formula, space group, case, functional, remark, ΔE_sub [eV]
Mg2YCu2Ge2, R-3m, "As_Ge, 1 in 14", PET-MAD-S 1.6 (machine-learned potential), -, -0.2
reidite (ZrSiO4), I41/a, "As_Si, 1 in 4", HSE06, -, 6.7
Y8Ge5Sn, I-4, "Sb substituting for Ge (site 1 of 2), 1 in 10", vdW-DF-cx, doubtful: it includes the strain energy of another functional's geometry, -0.3
SrYZn2Ga2, C2/m, "La_Sr, 1 in 4", PBEsol, -, -0.2